Computed values

Compound & Case & Theory & Remark & Result \\
\hline
amorphous SiO2 with 4.1 OH per nm² & RuO4 adsorbed on a full inhibitor layer of octylphosphonic acid (bound by OctPO3H2 + OH* → PC8H18O3* + H2O; 4.1 per nm²), less one molecule per cell,, 1.45 nm² cell, gas at 10 Pa & transition-state theory on rev-vdW-DF2//r2SCAN+rVV10 & not checked against measurements; one patch of a glass that a learned potential made; the reference layer relaxed to a lower form; the slab has a lower form; with estimated vibrations & base-10 logarithm of the equilibrium fractional coverage of the intact adsorbate at 250 °C, without reactions -7.7 \\
Cl-passivated Si(001)-(2×1) & reaction SiCl2(g) + Cl* → SiCl3* (insertion in a surface bond) at a surface Si atom, A = 2.36 nm² per surface cell & r2SCAN+rVV10 & - & zero-point energy correction to the activation energy from the adsorbed state 0.00 eV; ΔZPE of the transition state relative to the separated reactants 0.02 eV; ΔE$_{ZPE}$ of adsorption, prior to reaction 0.01 eV; ΔE$_{ZPE}$ of the product state, referenced to the separated reactants 0.07 eV \\